rubidium thallium niobium bromide (RbTl2NbBr8) (P2/m)
functional: r2SCAN+rVV10
mean atomic volume: 34.7 A^3/atom

Ag3InF6 (P21/c)
functional: r²SCAN
mean atomic volume: 14.8 A^3/atom

cesium sodium copper chloride (Cs3NaCu2Cl6) (P-3m1)
functional: r2SCAN+rVV10
mean atomic volume: 35.4 A^3/atom

manganese cobalt hydride (MnCo3H4) (Pm-3m)
functional: r²SCAN
mean atomic volume: 6.5 A^3/atom

Sr-Hf-Pt-Ga compound Sr2HfPt4Ga3 (P-4m2)
functional: r²SCAN
mean atomic volume: 20.4 A^3/atom

CaSc2TiO6 (R3)
functional: r²SCAN
mean atomic volume: 11.8 A^3/atom

RbRuCl6 (Cccm)
functional: r2SCAN+rVV10
mean atomic volume: 28.2 A^3/atom

Ti-Nb-Fe compound Ti3NbFe4 (P4/mmm)
functional: r²SCAN
mean atomic volume: 13.8 A^3/atom

Cs2YCd3F12 (R-3m)
functional: r²SCAN
mean atomic volume: 20.1 A^3/atom

lanthanum manganese germanide (LaMnGe3) (Cmmm)
functional: r²SCAN
mean atomic volume: 21.1 A^3/atom

lithium manganese uranium selenide (Li3MnU2Se6) (C2/m)
functional: r²SCAN
mean atomic volume: 22.9 A^3/atom

Ru-Rh-Pt compound Ru2Rh3Pt4 (C2/m)
functional: r²SCAN
mean atomic volume: 14.4 A^3/atom

cesium potassium technetium fluoride (CsKTcF6) (P-31c)
functional: r²SCAN
mean atomic volume: 22.3 A^3/atom

D03 YMg3 (Fm-3m)
functional: r²SCAN
mean atomic volume: 24.4 A^3/atom

Mg-Zn compound Mg7Zn5 (C2/m)
functional: r²SCAN
mean atomic volume: 18.4 A^3/atom

NbO6SbSr (P-31c)
functional: r²SCAN
mean atomic volume: 14.5 A^3/atom